Calculated properties

When MgScAlO4 (R3m) is calculated with rigid-ion Morse (force field), the volume per atom is 11 Å3/atom.
We ran PBE on Ba2SeI2 (Ibam) and found that its lowest optical phonon frequency at Γ (imaginary shown as negative) is -29.72 1/cm.
We ran MACE-MPA-0+D3(BJ) (machine-learned potential) on GaYO3 (P3m1) and found that its bulk modulus B_0 is 97 GPa.
When RuNiGe2 (P21) (+3% biaxial strain in the (010) plane) is calculated with PBE (remark: doubtful), the N(E) within ~0.2 eV of E_F is 0.230 states/eV per atom.